Computed values

Crystal & Space group & System & Theory & Remark & Result \\
\hline
NaTl2AlF6 & Fm-3m & (110) surface, 11.7 Å film & HSEsol+SOC & - & calculated E$_g$ (direct) 4.984 eV \\
InSb$_2$Se & - & neutral In vacancy (V$_{In}$) in a sheet, 36-atom simulation cell & PBEsol & - & DOS within ~0.4 eV of E$_F$ 0.377 states/eV per atom \\
Sc4AsSb3 & Cmmm & Se substituting for Sb (site 2 of 2), 1 in 12 & PET-OMat-S (machine-learned potential) & - & ΔE$_{sub}$ -1.6 eV \\
SnPtS2Te2 & Pm & neutral Te interstitial, 24-atom cell, from the pure elements & mBEEF & doubtful: it includes the strain energy of another functional's geometry & defect formation enthalpy ΔH$_f$ 2.3 eV \\
V$_3$W (110) surface & #225 & 6.4 Å thick & PET-OMat-S (machine-learned potential) & - & γ$_{surf}$ 2.6 J/m² \\
aluminium phosphide (001) surface & #136 & 11.7 Å thick & PBEsol & - & γ$_{surf}$ 0.9 J/m² \\
Ba$_5$Al$_5$Si & #187 & substitutional La impurity at the Ba site (La$_{Ba}$) (5-fold site), 1 of 15 replaced & r2SCAN+SOC & - & DOS within ~0.4 eV of E$_F$ 0.377 states/eV per atom \\
CdPbAs$_2$ & #122 & neutral Cd vacancy (V$_{Cd}$), 32-atom simulation cell & r²SCAN & - & mean radial displacement of the defect's first coordination shell (positive outward) -0.360 Å; largest host-atom relaxation distance 0.373 Å \\